Calculated properties

With hybrid DFT (HSE06), we obtain for B_Be in wurtzite BeO in P6_3mc (charge -1, B relaxed off the site) a boron–oxygen separation (2 closest O atoms neighbouring B or its initial position) of 1.52 Å, a k_stretch(B–O) for the 2 nearest O neighbouring B or its starting site of 10.9 eV/Å², a B–O distance for the 3rd nearest O atom among the neighbors of B and of its initial site of 1.56 Å, a longitudinal spring constant between boron and its 3rd nearest oxygen atom among the neighbors of its relaxed and initial positions of 6.7 eV/Å², a boron–beryllium separation (2 closest Be atoms neighbouring B or its initial position) of 1.86 Å and a k_stretch(B–Be) for the 2 nearest Be neighbouring B or its starting site of 9.4 eV/Å².